Calculated properties

We ran HSE06 on Mn on the Ti site (Mn_Ti) in rutile (TiO2) (charge -1, spin 2, about D2h symmetry, nucleus: Mn with 6 O at 1.94 to 2.09 Å, part of the defect and with the most spin) (remark: transition-metal guests' couplings missed their lab check; the orbital term is left out, and may be large) and found that its principal value of A(⁵⁵Mn) with the smallest absolute value is -67.2 MHz, its principal value of A(⁵⁵Mn) with the second-largest magnitude is -160 MHz, its largest-magnitude principal value of the ⁵⁵Mn hyperfine tensor is -162 MHz and its ⁵⁵Mn A_iso (core-polarisation contribution) is -242 MHz.
We ran r²SCAN on the 15 O atoms (those within 4 Å of the defect) at an O vacancy holding one H (charge -1; as H on metal; the missing O was bonded to 1 In, 1 Ga and 1 Zn; nearest metals Ga at 1.7 Å, Zn at 1.7 Å, In at 2.4 Å, Ga at 2.6 Å and In at 2.9 Å) in amorphous InGaZnO4 (remark: not checked against measurements; a learned potential made the glass; it may ionize in a larger cell; metals trap two of the electrons, and in HSE06 such forms are almost never as stable as charge +1; without the cell's charged background, about 0.2 eV higher per unit of positive charge) and found that its mean O 1s ΔBE (initial state, same atoms, defective minus defect-free) is -0.19 eV.
When the C–Y complex (C_N–Y_Al) in wurtzite AlN in P6_3mc, No. 186 (most favourable atomic arrangement for each defect charge) is calculated with DD-r²SCAN (remark: the pair may not be bound; not checked against measurements), the V_rel (q = -1, E_F = VBM) is 16.3 Å^3, the Ω_rel for q = -1 with E_F at the conduction-band minimum is 9.3 Å^3, the slope of defect formation energy vs. (001) biaxial tensile strain, charge state -1, Fermi level at VBM is -583 meV/% and the ∂E_form/∂ε for [100] uniaxial loading with free lateral relaxation, tensile strain positive, charge -1, Fermi energy at the VBM is -208 meV/%.
When a C atom (in CH3; bonded to 3 H, and to Ge of the surface) of the adsorbed product of the step InMe3 → InMe2* + Me* on unpassivated germanium (100) in the p(2×2) tilted-dimer structure (coverage 0.78 × 10¹⁴ cm⁻²) is calculated with r²SCAN ΔSCF on r²SCAN+rVV10 geometries (remark: its lab check passed, but had no case like this; the product may have lower forms), the C 1s core-level binding energy (CLBE, from the surface's pre-adsorption vacuum level, aligned to one measured peak) is 288.61 eV.
When the band of the bend of OH bonded to Si (mixed with the Si-O stretch of OH bonded to Si; the 2nd highest in wavenumber of 3 such; one mode per cell) at the reacting site before the step Sn-O-H* + HfCl4 → Sn-O-HfCl3* + HCl (earlier: SnCl4 binds at O-H and loses Cl as HCl, then H2O replaces the grafted group's Cl with OH, releasing HCl (three times)) on α-cristobalite SiO2(101) surface with 4.9 single silanol groups per nm² (simulation cell of 1.6 nm²) is calculated with rev-vdW-DF2 (remark: such values missed their lab check in r2SCAN+rVV10), the harmonic wavenumber is 979 cm⁻¹.
When Si on the Se site (Si_Se) in ordered GeSe0.75S0.25 in P-1, No. 2 (ordered compound, not a random alloy, Wyckoff site 2i, 3 × Ge at d_avg = 2.57 Å) is calculated with DD-RSH-CAM, the shortest Si–Ge separation, defect charge +4 is 2.45 Å, the magnitude of the Si displacement from its lattice site for defect charge +4 is 2.04 Å, the shortest Si–Se separation, defect charge +2 is 2.43 Å, the magnitude of the Si displacement from its lattice site for defect charge +2 is 0.98 Å, the shortest Si–Ge separation, defect charge 0 is 2.47 Å and the magnitude of the Si displacement from its lattice site for defect charge 0 is 0.19 Å.
We ran HSE06 on Sr on the La site (Sr_La) in rhombohedral LaAlO3 in R-3c, No. 167 (total magnetic moment 1 μB for q = 0 and 0 μB for q = -1) (remark: such values missed their lab check) and found that its ħΩ (charge 0, 0/-1 configuration coordinate) is 23 meV, its ΔE_rel at q = -1, initial geometry q = 0 is 0.96 eV, its S (q = -1, from the q = 0 geometry) is 25, its ħΩ (charge -1, 0/-1 configuration coordinate) is 30 meV and its full width at half maximum of the emission band at 0 K for electron capture at charge 0 is 0.53 eV.
We ran PBE0-D3(BJ) on r²SCAN+rVV10 geometries on the reaction C-C + HBr → C-Br + H-C of one molecule with one C-C bond in hydrogenated amorphous carbon with 36 atomic percent hydrogen (simulated as C96H54) (at one 1.58 Å bond picked for a low transition state, with the attacked C bonded to 1 H and 2 C, and the leaving C to 4 C at angles of 91°, 113° and 133° to the bond) (remark: the glass is a bond-switching model; the search may have missed a lower form) and found that its calculated zone-centre energy gap of the cell at the product geometry is 3.60 eV.
When W on the Ti site (W_Ti) in rhombohedral BaTiO3 in R3m, No. 160 is calculated with DD-RSH-CAM, the shortest W–O separation, defect charge +2 is 1.86 Å, the magnitude of the W displacement from its lattice site for defect charge +2 is 0.17 Å, the shortest W–O separation, defect charge +1 is 1.86 Å and the magnitude of the W displacement from its lattice site for defect charge +1 is 0.16 Å.
When the reaction As-Se + NH3 → As-NH2 + H-Se of one molecule with one As-Se bond in a-As2Se3 (representative scissile bond of 2.41 Å, attacked As center 3-fold coordinated by Se, departing Se 2-fold by As with a bond angle of 94°) is calculated with PBE0-D3(BJ) on r²SCAN+rVV10 geometries (remark: barely checked against measurements; a learned potential made the glass; probably about 0.2 eV too low, to judge by coupled cluster on molecules; a higher saddle may lie on the way), the reaction barrier measured from the free molecule and the empty glass is 1.41 eV.
We ran r²SCAN+rVV10 with HSE06 band edges on Cr on the In site (Cr_In) in zinc blende InP in F-43m, No. 216 (remark: unreliable, as a larger cell changes the relaxation energy greatly; this method missed its lab check on levels) and found that its structural relaxation energy after a defect of charge +1 captures an electron is 0.25 eV.
We ran r²SCAN+rVV10 on the reaction GeCl4(g) → GeCl3* + Cl* (dissociative adsorption) at the two atoms of the upper terrace's last dimer (bare Si and bare Si) on stepped silicon (001)-(2×1) surface, rebonded SB edge structure, all other surface sites capped by H (surface supercell of 4.73 nm²) and found that its ΔE_ZPE of the intrinsic activation barrier (adsorbed state → TS) is 0.00 eV, its zero-point correction to E_TS, with the separated reactants as the zero of energy is 0.00 eV, its zero-point vibrational energy (ZPVE) correction to the adsorption energy of the reactant before it reacts is 0.00 eV and its zero-point vibrational energy (ZPVE) correction to the reaction energy of the product relative to the separated reactants is 0.03 eV.
When Ti-substituted 2H-WSe2 (P63/mmc, 12.5% of the W sublattice, 2.0×10²¹ dopants/cm³) (layered bulk, periodic dopants (q = 0), undoped r2SCAN+rVV10 cell, w/o SOC) is calculated with TASK on r²SCAN+rVV10 geometries (remark: not checked against measurements; its carriers are neither clearly free nor bound; the valence band edge is ill-defined), the calculated mean in-gap impurity-band position ⟨E_IB⟩ − E_VBM is 0.05 eV, the calculated low-energy edge of the impurity band in the forbidden gap, measured from the VB top is -0.11 eV, the calculated maximum energy of the in-gap impurity band (IB), referenced to E_v is 0.41 eV, the fractional occupation of the impurity band in the band gap is 1 %, the fraction of the in-gap impurity band localized on Ti is 20 % and the contribution of the atoms neighboring Ti to the in-gap impurity band is 16 %.
When O_As point defect close to the Al2O3/In0.5Ga0.5As(001) interface, As-terminated on the In0.5Ga0.5As side (interface 1 (Al2O3 on the upper As-terminated (001) face of In0.5Ga0.5As), 7.3 Å into In0.5Ga0.5As, bonded to 2 Ga + 2 In) is calculated with HISS (remark: one site in one model; one charge is only metastable; the same calculation in HSE06 missed its lab check), the thermodynamic charge-state transition energy (+1/0) from the valence band top of In0.5Ga0.5As is 1.06 eV.
When the band of the N-H stretch of weakly hydrogen-bonded NH bonded to two Si (one mode per cell) at the reacting site after the step N-H* + Ru(EtCp)(dmpd) → N-Ru(EtCp)* + Hdmpd (dmpd = 2,4-dimethylpentadienyl) on β-Si3N4(0001) with NH2 and NH coverages of 6.0 and 6.0 nm⁻² (simulation cell of 1.5 nm²) is calculated with PBEsol (remark: such values missed their lab check in r2SCAN+rVV10; the product may have lower forms), the harmonic wavenumber is 3208 cm⁻¹.
We ran PBEsol on Ruddlesden-Popper Sr5Hf4O13 (stress-free, space group Cmc21, the ideal Ruddlesden-Popper cell's axes a ≤ b, single domain at 0 K and fixed strain) (remark: not checked against measurements) and found that its a-axis static dielectric constant is 28.9, its static permittivity ε_b is 28.9 and its static dielectric constant along c is 21.9.